NaCl-type YSe
functional: r2SCAN+rVV10
E_f: -2.0 eV atom⁻¹

TaVO5 [No. 63]
functional: DFT-LDA
net magnetic moment μ: 0.0 μB/atom

Cs2LiBiBr6 [P-3m1], temperature: 300, bands: hse06, carriers: holes, doping: 19
functional: perturbation theory (r2SCAN)
AMSET input high-frequency relative permittivity: 3.5

Li6NiZn2Si3 [No. 44]
functional: r2SCAN meta-GGA
volumetric mass density: 3.34 g/cm^3
E_hull (compound itself excluded from the hull): 78 meV/atom
E_coh: 2.86 eV atom⁻¹
density of states at the Fermi level: 0.24 per eV per atom

LiBaCl3 [No. 221]
functional: r2SCAN+rVV10
cell volume per atom: 22 Å^3/atom

AgGa [No. 51]
functional: r2SCAN meta-GGA
net magnetic moment μ: 0.0 μB/atom

RbCd2SbBr2 [No. 115]
functional: a fit to the RPA's screening (on r2SCAN's bands)
inverse screening length: 1.10 Å⁻¹

MgSb [No. 194]
functional: r2SCAN meta-GGA
net magnetic moment μ: 0.0 μB/atom

LiGaTeCl2 [No. 31]
functional: r2SCAN+rVV10
E_f: -1.3 eV atom⁻¹

CsNa2CuO2 [Pnnm]
functional: HSE06 hybrid DFT
calculated energy gap: 3.3 eV

Rb3GaF6 [Fm-3m]
functional: r2SCAN meta-GGA
remark: without LO-TO splitting
ω_max(Γ): 552 1/cm

K4BaP2Se [I4/mcm]
functional: HSE06 hybrid DFT
calculated direct band gap: 1.46 eV

NiP4 [No. 14]
functional: r2SCAN meta-GGA
E_f: -0.2 eV atom⁻¹

CdHSeF [No. 184]
functional: HSE06 hybrid DFT
calculated direct band gap: 1.70 eV

BeInAlTe4 [I-4]
functional: r2SCAN+rVV10
volumetric mass density: 5.19 g/cm^3
E_hull (compound itself excluded from the hull): -3 meV/atom
E_coh: 3.38 eV atom⁻¹

YPt3H [No. 221]
functional: r2SCAN, intrinsic part, bands filled at 300 K
r2SCAN SHC: -88 ħ/e S/cm
σSH (r2SCAN, spin ∥ spin current): 0 ħ/e S/cm

HgCd3Se4 [No. 12], gap: HSE06, wavelength: 589, thickness: 500
functional: r2SCAN+rVV10 with independent particles and HSE06's gap, where absorption reaches 1 per μm
remark: by direct transitions alone, 0.21 eV above the indirect gap
absorption onset (α = 1 μm⁻¹): 2.23 eV

TlLu2CuTe4 [No. 160]
functional: HSE06 hybrid DFT
calculated energy gap: 0.8 eV

Li3P [No. 191]
functional: r2SCAN meta-GGA
volumetric mass density: 1.09 g/cm^3
E_hull (compound itself excluded from the hull): 108 meV/atom
E_coh: 2.72 eV atom⁻¹
experiment: Li3P (hexagonal, P63/mmc): density = 1.43 g/cm³

As2O [No. 31]
functional: HSE06 hybrid DFT
calculated energy gap: 1.4 eV

NaSbF6 [No. 149]
functional: r2SCAN meta-GGA
electronic part of the relative permittivity (εel): 1.90
lowest optical phonon frequency at Γ: 80 1/cm
ω_max(Γ) with LO–TO splitting: 695 1/cm

Tl2ZnSe2 [No. 115]
functional: r2SCAN+rVV10
net magnetic moment μ: 0.0 μB/atom

NaCa2AgSb2 [No. 26]
functional: HSE06 hybrid DFT
calculated energy gap: 0.9 eV

ZrTeSe [No. 156]
functional: r2SCAN+D4
E_f: -1.3 eV atom⁻¹

BaMg2PdH8 [No. 164]
functional: r2SCAN+rVV10, for the best-conducting or the mean polarisation
first plasmon energy Ep (best-conducting or mean polarisation): 2.24 eV

LaRhH3 [No. 221]
functional: DFT (PBEsol)
electron-phonon-coupling-weighted log-average phonon energy: 19.8 meV
intrinsic London penetration depth: 42 nm
superconducting coherence length in the clean limit: 292 nm
superconducting gap anisotropy on the Fermi surface: 21 %
λ⟨ω²⟩: 1748 meV²

La3Sb [No. 194]
functional: r2SCAN meta-GGA
volumetric mass density: 7.06 g/cm^3
E_coh: 4.25 eV atom⁻¹
density of states at the Fermi level: 1.33 per eV per atom

RbTcO3 [Pm-3m]
functional: r2SCAN meta-GGA
E_f: -1.7 eV atom⁻¹

Sr3CaTl2N2 [No. 38]
functional: r2SCAN, from the optical spectrum
intraband plasma energy ħω_p: 2.65 eV

La3Ru [No. 121]
functional: r2SCAN meta-GGA
net magnetic moment μ: 0.0 μB/atom

CuTaCl6 [No. 146]
functional: r2SCAN meta-GGA
remark: without LO-TO splitting
ω_max(Γ): 364 1/cm

BaCa3Hg4 [P4/mmm]
functional: r2SCAN meta-GGA
lowest principal value of ρe-ph at 300 K from the r2SCAN functional: 18.77 μΩ-cm
ρ_max/ρ_min over crystal directions in r2SCAN: 1.74
r2SCAN electron-phonon resistivity at 77 K in the Ziman approximation: 4.98 μΩ-cm
temperature coefficient of resistivity (TCR) due to electron-phonon scattering at 300 K, calculated with r2SCAN: 0.34 % per K
Drude momentum relaxation time at T = 300 K calculated with r²SCAN: 8.9 fs
plasma energy ħω_p (r2SCAN): 5.01 eV